r²SCAN run on InAl3P4 (space group P-43m), interstitial O, an ordered alloy (remark: this charge state isn't settled) finished: oxygen Bader net charge at a total defect charge of +2 = -1.59 e
r²SCAN+rVV10 run on BiSbTe₃ (space group P2/m), tellurium-site oxygen, ordered-alloy host, defect on the 2n Wyckoff position with 1 Sb and 2 Bi neighbours (mean distance 3.04 Å) finished: oxygen Bader net charge at a total defect charge of 0 = -1.21 e
r²SCAN+rVV10 run on rhombohedral bismuth telluride (space group R-3m), tellurium-site oxygen, at the 6c lattice site, which has 3 bismuth and 2 tellurium atoms as neighbours (mean distance 3.36 Å) finished: oxygen Bader net charge at a total defect charge of 0 = -1.17 e
r²SCAN+rVV10 run on alpha-molybdenum ditelluride, oxygen interstitial finished: oxygen Bader net charge at a total defect charge of 0 = -1.17 e, oxygen Bader net charge at a total defect charge of -1 = -1.17 e